- YMg3Rh4 (P4/mmm): r²SCAN mean Bader basin volume (Y) 13.3 Å³, mean Bader basin volume (Mg) 5.4 Å³, mean Bader basin volume (Rh) 24.7 Å³
- YAg2Zn5 (Immm): r²SCAN mean Bader basin volume (Y) 16.8 Å³, mean Bader basin volume (Ag) 21.7 Å³, mean Bader basin volume (Zn) 16.2 Å³
- Ca8MgGa2 (Immm): r²SCAN mean Bader basin volume (Ca) 20.4 Å³, mean Bader basin volume (Mg) 67.9 Å³, mean Bader basin volume (Ga) 62.7 Å³
- trigonal Rb2GeF6: r²SCAN mean Bader basin volume (Rb) 23.9 Å³, mean Bader basin volume (Ge) 5.5 Å³, mean Bader basin volume (F) 14.5 Å³
- SrCrVO5 (C2/c): r²SCAN+U mean Bader basin volume (Sr) 16.5 Å³, mean Bader basin volume (Cr) 7.8 Å³, mean Bader basin volume (V) 7.4 Å³, mean Bader basin volume (O) 14.2 Å³
- Y4AgC2 (Cmcm): r²SCAN mean Bader basin volume (Y) 17.2 Å³, mean Bader basin volume (Ag) 35.7 Å³, mean Bader basin volume (C) 21.9 Å³
- KCeCu2Cl8 (P-1): r²SCAN+U mean Bader basin volume (K) 22.7 Å³, mean Bader basin volume (Ce) 17.9 Å³, mean Bader basin volume (Cu) 13.9 Å³, mean Bader basin volume (Cl) 32.9 Å³
- Sr3BN3 (P4/mmm): r²SCAN mean Bader basin volume (Sr) 18.5 Å³, mean Bader basin volume (B) 3.9 Å³, mean Bader basin volume (N) 21.1 Å³
- BaAg2GeSe4 (I222): r²SCAN+rVV10 mean Bader basin volume (Ag) 22.3 Å³, mean Bader basin volume (Ba) 27.1 Å³, mean Bader basin volume (Ge) 15.0 Å³, mean Bader basin volume (Se) 31.0 Å³
- Zn2InSbO6 (C2/c): r²SCAN mean Bader basin volume (Zn) 11.5 Å³, mean Bader basin volume (In) 12.6 Å³, mean Bader basin volume (Sb) 9.4 Å³, mean Bader basin volume (O) 14.8 Å³
- C32H26N2O12 (P-1): r²SCAN+rVV10 mean Bader basin volume (C) 8.6 Å³, mean Bader basin volume (H) 5.4 Å³, mean Bader basin volume (O) 16.3 Å³, mean Bader basin volume (N) 15.9 Å³
- Ca5Si2Te2 (Cmce): r²SCAN+rVV10 mean Bader basin volume (Ca) 15.0 Å³, mean Bader basin volume (Si) 38.7 Å³, mean Bader basin volume (Te) 47.5 Å³
- Sc4Cu3Al (P4/mmm): r²SCAN mean Bader basin volume (Sc) 11.9 Å³, mean Bader basin volume (Cu) 22.7 Å³, mean Bader basin volume (Al) 25.9 Å³
- Sr3Al2WO9 (P-3m1): r²SCAN mean Bader basin volume (Sr) 14.9 Å³, mean Bader basin volume (Al) 3.2 Å³, mean Bader basin volume (W) 8.3 Å³, mean Bader basin volume (O) 12.3 Å³
- Ba6Pt2Zn (P-31m): r²SCAN mean Bader basin volume (Ba) 43.7 Å³, mean Bader basin volume (Pt) 46.7 Å³, mean Bader basin volume (Zn) 66.2 Å³
- LiSrScBr6 (P-31c): r²SCAN+rVV10 mean Bader basin volume (Li) 3.8 Å³, mean Bader basin volume (Sr) 19.8 Å³, mean Bader basin volume (Sc) 10.4 Å³, mean Bader basin volume (Br) 38.8 Å³
- Nb5Cr4Ru (P4/mmm): r²SCAN mean Bader basin volume (Nb) 15.3 Å³, mean Bader basin volume (Cr) 13.9 Å³, mean Bader basin volume (Ru) 18.6 Å³
- CaNi2Sn2 (C2/m): r²SCAN mean Bader basin volume (Ca) 14.7 Å³, mean Bader basin volume (Ni) 17.0 Å³, mean Bader basin volume (Sn) 26.1 Å³
- TiRh5Zn2 (I4/mmm): r²SCAN mean Bader basin volume (Ti) 8.9 Å³, mean Bader basin volume (Rh) 15.8 Å³, mean Bader basin volume (Zn) 10.8 Å³
- HfZrPd (P4/nmm): r²SCAN mean Bader basin volume (Hf) 17.2 Å³, mean Bader basin volume (Zr) 17.6 Å³, mean Bader basin volume (Pd) 22.9 Å³
- Fe2Co5 (P-1): r²SCAN mean Bader basin volume (Fe) 10.9 Å³, mean Bader basin volume (Co) 11.3 Å³
- ZrRhCuAl (F-43m): r²SCAN mean Bader basin volume (Zr) 12.9 Å³, mean Bader basin volume (Rh) 23.5 Å³, mean Bader basin volume (Cu) 15.6 Å³, mean Bader basin volume (Al) 9.6 Å³
- Bi2ZnF8 (C2/m): r²SCAN mean Bader basin volume (Bi) 16.6 Å³, mean Bader basin volume (Zn) 8.5 Å³, mean Bader basin volume (F) 14.6 Å³
- Sr2PtGe2 (C2/m): r²SCAN mean Bader basin volume (Sr) 20.1 Å³, mean Bader basin volume (Pt) 28.6 Å³, mean Bader basin volume (Ge) 28.3 Å³
- Pd7Bi2SbAs2 (I4/mmm): r²SCAN mean Bader basin volume (Pd) 18.2 Å³, mean Bader basin volume (Bi) 26.6 Å³, mean Bader basin volume (Sb) 17.6 Å³, mean Bader basin volume (As) 20.8 Å³
- Ca2MgRh4P3 (P-4m2): r²SCAN mean Bader basin volume (Ca) 12.5 Å³, mean Bader basin volume (Mg) 5.5 Å³, mean Bader basin volume (Rh) 19.9 Å³, mean Bader basin volume (P) 17.9 Å³
- Sr2Ga2Al (C2/m): r²SCAN mean Bader basin volume (Sr) 22.1 Å³, mean Bader basin volume (Ga) 37.6 Å³, mean Bader basin volume (Al) 22.6 Å³
- La2Zn3Al5 (Ibam): r²SCAN mean Bader basin volume (La) 23.3 Å³, mean Bader basin volume (Zn) 23.6 Å³, mean Bader basin volume (Al) 16.7 Å³
- Y3Cu2In3 (P-62m): r²SCAN mean Bader basin volume (Y) 16.7 Å³, mean Bader basin volume (Cu) 22.1 Å³, mean Bader basin volume (In) 29.6 Å³
- Sr2Rh2ZnIn (Ibam): r²SCAN mean Bader basin volume (Sr) 21.3 Å³, mean Bader basin volume (Rh) 31.9 Å³, mean Bader basin volume (Zn) 15.8 Å³, mean Bader basin volume (In) 20.6 Å³
- Nb14RhZn (Cmmm): r²SCAN mean Bader basin volume (Nb) 17.3 Å³, mean Bader basin volume (Rh) 20.7 Å³, mean Bader basin volume (Zn) 16.0 Å³
- Sr3Au4In4 (Immm): r²SCAN mean Bader basin volume (Sr) 19.7 Å³, mean Bader basin volume (Au) 31.5 Å³, mean Bader basin volume (In) 23.9 Å³